Q: What does r2SCAN+rVV10 give for a surface Zr atom (bonded to 6 O, and to Cl of the adsorbate; 0.8 Å below the adsorbate-free surface's top heavy atom; one of 3 alike) beside the adsorbed product of the step SiCl3* → SiCl2* + Cl* (earlier: Si2Cl6 dissociates at its bond to SiCl3; SiCl3 = trichlorosilyl) on bare, unpassivated (-111) surface of the monoclinic polymorph of ZrO2 (at a coverage of 0.75/nm²) (remark: the product may have lower forms)?
A: The d_min(Zr–O) is 1.96 angstrom, the Zr-O bond length (max) is 2.36 angstrom and the Zr–Cl(ads) bond length is 3.11 angstrom.